D022 Al3Hf(112) with one adsorbed O atom per cell (surface cell area 116 Å²) was studied in r²SCAN + Boltzmann transport (remark: this method missed its lab check on pure metals), where its 1 − p, with p the Fuchs specularity parameter (0 for specular reflection) equals 0.806, its ⟨Δρ·d⟩ per surface, average over current directions, thick film equals 21.37 μΩ cm nm, its Δρ·d per surface, thick-film limit, I ∥ [11$\bar{1}$] equals 25.01 μΩ cm nm, its Δρ·d per surface, thick-film limit, I ∥ [1$\bar{1}$0] equals 17.71 μΩ cm nm, its per-defect diffuse scattering cross section equals 11.8 Å² and its added resistivity × thickness versus the clean surface, scaled to one defect per nm² equals 3.12 μΩ cm nm.
Within PBEsol + Boltzmann transport, bcc Mo(110) capped with a thin melt-quenched MoO$_3$ layer (layer atom density 43 per nm², sample mean (N = 2), simulation cell area 112 Å²) (remark: the same calculation in r2SCAN missed its lab check; a learned potential made the layer; a lower electronic state was found but not used) is found to have a 1 − p, with p the Fuchs specularity parameter (0 for specular reflection) of 0.643, a ⟨Δρ·d⟩ per surface, average over current directions, thick film of 6.59 μΩ cm nm, a Δρ·d per surface, thick-film limit, I ∥ [001] of 8.02 μΩ cm nm and a Δρ·d per surface, thick-film limit, I ∥ [1$\bar{1}$0] of 5.13 μΩ cm nm.
Within PBEsol + Boltzmann transport, MnP-type RhSi with its (010) face coated by a thin layer of melt-quenched SiO$_2$ (layer atom density 38 per nm², sample mean (N = 2), simulation cell area 142 Å²) (remark: the same calculation in r2SCAN missed its lab check on pure metals; a learned potential made the layer) is found to have a 1 − p, with p the Fuchs specularity parameter (0 for specular reflection) of 0.938, a ⟨Δρ·d⟩ per surface, average over current directions, thick film of 179.82 μΩ cm nm, a Δρ·d per surface, thick-film limit, I ∥ [100] of 309.48 μΩ cm nm and a Δρ·d per surface, thick-film limit, I ∥ [001] of 50.24 μΩ cm nm.
fcc Rh(111) roughened by a two-layer-high mound of about one monolayer of its own atoms (100 Å² surface cell) was studied in r²SCAN + Boltzmann transport (remark: this method missed its lab check), where its 1 − p, with p the Fuchs specularity parameter (0 for specular reflection) equals 0.939 and its dρ/d(1/t) per surface in the thick-film limit equals 4.87 μΩ cm nm.
Within r²SCAN + Boltzmann transport, F deposited randomly on bcc Mo(100) to an areal density of 8.2 atoms nm⁻² and annealed (ensemble average over 2 supercells, each 159 Å² in surface area) (remark: this method missed its lab check; the bare face reconstructs in this cell) is found to have a 1 − p, with p the Fuchs specularity parameter (0 for specular reflection) of 0.760 and a dρ/d(1/t) per surface in the thick-film limit of 9.72 μΩ cm nm.
Within LAK + Boltzmann transport, Si-terminated MnP-type NiSi(001) with 15.6 O atoms per nm², deposited at random and annealed (mean over 2 realizations, cleaved with the outermost layer 0.59 Å above the underlying (Ni) layer, in-plane cell area 103 Å²) (remark: the same calculation in r2SCAN missed its lab check on pure metals; the bare face reconstructs in this cell) is found to have a 1 − p, with p the Fuchs specularity parameter (0 for specular reflection) of 0.543, a ⟨Δρ·d⟩ per surface, average over current directions, thick film of 9.74 μΩ cm nm, a Δρ·d per surface, thick-film limit, I ∥ [010] of 15.00 μΩ cm nm and a Δρ·d per surface, thick-film limit, I ∥ [100] of 4.56 μΩ cm nm.
Within PBEsol + Boltzmann transport, L1_2-ordered Al$_3$Li(111) with a single H adatom per supercell (surface cell area 111 Å²) (remark: the same calculation in r2SCAN missed its lab check on pure metals) is found to have a 1 − p, with p the Fuchs specularity parameter (0 for specular reflection) of 0.696, a dρ/d(1/t) per surface in the thick-film limit of 9.84 μΩ cm nm, a per-defect diffuse scattering cross section of 1.2 Å² and an added resistivity × thickness versus the clean surface, scaled to one defect per nm² of 0.17 μΩ cm nm.
Al-terminated D022 Al3Nb(101) with a flat, clean surface (cut with its top layer 0.88 Å above the next (Al) layer, termination variant 1, primitive surface cell) was studied in PBEsol + Boltzmann transport (remark: the same calculation in r2SCAN missed its lab check on pure metals), where its 1 − p, with p the Fuchs specularity parameter (0 for specular reflection) equals 0.512, its ⟨Δρ·d⟩ per surface, average over current directions, thick film equals 71.29 μΩ cm nm, its Δρ·d per surface, thick-film limit, I ∥ [010] equals 27.27 μΩ cm nm, its Δρ·d per surface, thick-film limit, I ∥ [10$\bar{1}$] equals 114.28 μΩ cm nm, its non-specularity 1 − p of electron scattering, unrelaxed geometry (0 if specular) equals 0.521 and its resistivity increase due to surface scattering times film thickness, per surface, for thick films with specularity set to zero equals 139.25 μΩ cm nm.
Within r²SCAN + Boltzmann transport, bcc Mo(211) under a thin melt-quenched Ta layer (layer atom density 25 per nm², sample mean (N = 2), simulation cell area 146 Å²) (remark: this method missed its lab check; a learned potential made the layer; so thin a layer can crystallize, which makes the result depend on the cell) is found to have a 1 − p, with p the Fuchs specularity parameter (0 for specular reflection) of 0.682, a ⟨Δρ·d⟩ per surface, average over current directions, thick film of 7.83 μΩ cm nm, a Δρ·d per surface, thick-film limit, I ∥ [1$\bar{1}$$\bar{1}$] of 6.36 μΩ cm nm and a Δρ·d per surface, thick-film limit, I ∥ [01$\bar{1}$] of 9.30 μΩ cm nm.
fluorite AuAl2(110) under a thin melt-quenched TiN layer (layer atom density 44 per nm², sample mean (N = 2), simulation cell area 153 Å²) was studied in r²SCAN + Boltzmann transport (remark: this method missed its lab check on pure metals; a learned potential made the layer; the bare face reconstructs in this cell; so thin a layer can crystallize, which makes the result depend on the cell), where its 1 − p, with p the Fuchs specularity parameter (0 for specular reflection) equals 0.923, its ⟨Δρ·d⟩ per surface, average over current directions, thick film equals 16.40 μΩ cm nm, its Δρ·d per surface, thick-film limit, I ∥ [1$\bar{1}$0] equals 16.71 μΩ cm nm and its Δρ·d per surface, thick-film limit, I ∥ [001] equals 16.10 μΩ cm nm.
Within PBEsol + SOC + Boltzmann transport, bcc W(100) under a thin melt-quenched SiOCH layer (layer of 53 atoms per nm², mean of 2 samples, 161 Å² surface cell) (remark: the same calculation in r2SCAN missed its lab check; a learned potential made the layer; the bare face reconstructs in this cell; a lower electronic state was found but not used) is found to have a 1 − p, with p the Fuchs specularity parameter (0 for specular reflection) of 0.751 and a dρ/d(1/t) per surface in the thick-film limit of 15.18 μΩ cm nm.
hcp Ru(11-20) with one adsorbed Ta atom per cell (80 Å² surface cell) was studied in r²SCAN + Boltzmann transport (remark: this method missed its lab check), where its 1 − p, with p the Fuchs specularity parameter (0 for specular reflection) equals 0.769, its ⟨Δρ·d⟩ per surface, average over current directions, thick film equals 5.92 μΩ cm nm, its Δρ·d per surface, thick-film limit, I ∥ [0001] equals 3.28 μΩ cm nm, its Δρ·d per surface, thick-film limit, I ∥ [1$\bar{1}$00] equals 8.56 μΩ cm nm, its per-defect diffuse scattering cross section equals 11.2 Å² and its added resistivity × thickness versus the clean surface, scaled to one defect per nm² equals 0.87 μΩ cm nm.
Within PBEsol + Boltzmann transport, Al-terminated θ-CuAl2(110) with a flat, clean surface (cut with its top layer 1.35 Å above the next (Al) layer, termination variant 1, 163 Å² surface cell) (remark: the same calculation in r2SCAN missed its lab check on pure metals) is found to have a 1 − p, with p the Fuchs specularity parameter (0 for specular reflection) of 0.377, a ⟨Δρ·d⟩ per surface, average over current directions, thick film of 4.70 μΩ cm nm, a Δρ·d per surface, thick-film limit, I ∥ [001] of 3.85 μΩ cm nm, a Δρ·d per surface, thick-film limit, I ∥ [1$\bar{1}$0] of 5.57 μΩ cm nm, a non-specularity 1 − p of electron scattering, unrelaxed geometry (0 if specular) of 0.418 and a resistivity increase due to surface scattering times film thickness, per surface, for thick films with specularity set to zero of 12.49 μΩ cm nm.
CsCl-type RuAl with its (110) face coated by a thin layer of melt-quenched SiO$_2$ (layer atom density 39 per nm², sample mean (N = 2), simulation cell area 101 Å²) was studied in LAK + Boltzmann transport (remark: the same calculation in r2SCAN missed its lab check on pure metals; a learned potential made the layer), where its 1 − p, with p the Fuchs specularity parameter (0 for specular reflection) equals 0.738, its ⟨Δρ·d⟩ per surface, average over current directions, thick film equals 8.08 μΩ cm nm, its Δρ·d per surface, thick-film limit, I ∥ [001] equals 4.35 μΩ cm nm and its Δρ·d per surface, thick-film limit, I ∥ [1$\bar{1}$0] equals 11.81 μΩ cm nm.
fcc Ir(111) with 12.7 nm⁻² of O, randomly deposited and then annealed (ensemble average over 2 supercells, each 102 Å² in surface area) was studied in r²SCAN + Boltzmann transport (remark: this method missed its lab check; some of the deposited atoms didn't stay), where its 1 − p, with p the Fuchs specularity parameter (0 for specular reflection) equals 0.904 and its dρ/d(1/t) per surface in the thick-film limit equals 5.30 μΩ cm nm.
Al-terminated CsCl-type NiAl(100) roughened by 0.75 monolayer of its own atoms on random lattice sites (ensemble average over 2 supercells, each 131 Å² in surface area) was studied in r²SCAN + Boltzmann transport (remark: this method missed its lab check on pure metals), where its 1 − p, with p the Fuchs specularity parameter (0 for specular reflection) equals 0.863 and its dρ/d(1/t) per surface in the thick-film limit equals 9.82 μΩ cm nm.